Simulation summary

In4Ga2SeS5, freestanding sheet by PBE (remark: doubtful) => electron affinity χ 4.43 eV
Ga2Al2As3P (Fmm2) by SevenNet-l3i5 (machine-learned potential) => polycrystalline transverse sound velocity 2.803 km/s, Debye characteristic temperature from elastic data 328.1 K
Ta2O5(010) surface (Pmmn, no. 59), 13.0 Å film by SevenNet-0 (machine-learned potential) => surface energy γ 0.61 J/m^2
ordered SnS0.75SeTe0.25 (P3m1, no. 156), substitutional arsenic on the sulfur site (site 2 of 3), 16.7% As by LDA => average DOS within approximately ±0.4 eV of the Fermi level 0.263 states/eV per atom
Ge6Si (P1, no. 1), substitutional gallium on the germanium site (site 1 of 12), 1 in 24 by PBEsol (remark: doubtful) => substitution energy E_sub 0.24 eV
PdNiSi2(010) surface (Pmc2_1, no. 26), 5.8 Å film by PBEsol => work function 4.34 eV
ordered Cs3OI0.5Cl0.5 (P-6m2, no. 187) by PBE => heat of formation -1.35 eV atom⁻¹
Hf3Ta3BC5 (Cm, no. 8), substitutional titanium on the tantalum site (next to 1 B and 5 C), 16.7% Ti by PBEsol => average DOS within approximately ±0.4 eV of the Fermi level 0.254 states/eV per atom
2H-SnS2, neutral native sulfur interstitial, under +1% of biaxial strain in the (0001) plane, 27-atom cell by LDA => computed max. energy gap near E_F 0.360 eV, computed HOMO-LUMO gap 0.360 eV [measured: SnS2 (P-3m1): band gap = 2.1 eV (n-type)]
zinc-blende SiGe (F-43m), neutral Ge vacancy, 54-atom cell by r2SCAN (remark: doubtful) => cell spin magnetic moment 0.248 μ_B, largest local spin magnetic moment μ_spin 0.018 μ_B
TaMoN (P4/nmm, no. 129), substitutional fluorine on the nitrogen site, 1 in 8 by PBE => average DOS within approximately ±0.4 eV of the Fermi level 0.341 states/eV per atom
ordered CuIn0.5Ga0.5Se2 (I-4, no. 82), substitutional cadmium on the gallium site, 1 in 4 by PW91 => substitution energy E_sub 0.48 eV
Ba3CaTi4O12 (Im-3m) by r2SCAN => arithmetic mean of the Voigt and Reuss shear moduli 111.7 GPa, E_Hill 278.6 GPa, highest Γ-point phonon frequency of the simulation cell 747.9 cm-1
ordered Ge0.9Si0.1 (R3m, no. 160) by GFN1-xTB (tight binding) => computed HOMO-LUMO gap 0.000 eV
ordered Sn0.125Si0.375Ge0.5 (P-43m, no. 215) by GFN1-xTB (tight binding) => arithmetic mean of the Voigt and Reuss shear moduli 32.14 GPa, E_Hill 84.34 GPa, enthalpy of mixing ΔH_mix from the F-43m end members SnGe and SiGe -25.59 meV atom⁻¹
W4Cr(0001) surface (R-3m, no. 166), 4.5 Å film by PW91 => average DOS within approximately ±0.2 eV of the Fermi level 1.314 states/eV per atom
In2SeS (R3m), sheet, 3 layers by PBE (remark: doubtful) => electron affinity χ 5.08 eV
zinc-blende NbN(110) surface, 6.7 Å film by r2SCAN => surface energy γ 0.74 J/m^2
KFeSe2 (C2, no. 5), neutral vacant selenium site, 32-atom cell by PBEsol => cell spin magnetic moment 0.000 μ_B, largest local spin magnetic moment μ_spin 2.673 μ_B
BN, (10-10) film, about 9 Å thick by SCAN => ionization energy 6.60 eV
open-framework Si (Si24) by HSE06@PBE => computed band gap E_g 1.06 eV [measured: band gap = 1.3 eV (Si24, orthorhombic, direct, approximate value)]
In2GaAlN4 (P3m1), (11-20) surface, 6.7 Å film by PBE => average nearest-neighbor distance 1.938 Å, separation of the film's two opposite outermost atomic planes 5.415 Å, smallest interatomic separation 1.813 Å
SrMg2 (P6_3/mmc, no. 194), neutral oxygen interstitial, 36-atom cell by AM05 => average DOS within approximately ±0.4 eV of the Fermi level 0.666 states/eV per atom
L12 MnZn3 (Pm-3m), (111) surface, 6.6 Å film by PBE (remark: not the ground state) => net spin moment 0.92 μB/atom
antifluorite Ir2P(111) surface, 6.5 Å film by PBE => average nearest-neighbor distance 2.380 Å, separation of the film's two opposite outermost atomic planes 4.589 Å, smallest interatomic separation 2.378 Å
rock-salt TiN(001) surface, 6.3 Å film by PBEsol => surface energy γ 1.49 J/m^2
Hf2TiS6 (C2/m, no. 12), freestanding sheet, 1 layer by HSE06 => computed smallest valence-to-conduction band gap at the same k-point 1.472 eV
InAlP2 (P-4m2) by PET-OMat-S+D3(BJ) (machine-learned potential) => atomic volume 22.7 Å^3/atom
In2Ga2Se3Te (P3m1), Hg substituting for In (site 1 of 2), 1 in 8 by rSCAN (remark: doubtful: the moment doesn't fit the electron count, so bands are partly filled on this k-mesh) => computed max. energy gap near E_F 0.460 eV, computed HOMO-LUMO gap 0.000 eV
Ba2SnTiO6 (Fm-3m), neutral O interstitial, 30-atom cell by r2SCAN => computed max. energy gap near E_F 3.176 eV, computed HOMO-LUMO gap 3.176 eV
HfWTi2O8 (Pm, no. 6), substitutional tantalum on the titanium site (site 1 of 2), 1 in 8 by PBEsol => substitution energy E_sub 0.95 eV
SrLa2O4 (Cmcm, no. 63) by PBE => compression modulus 90 GPa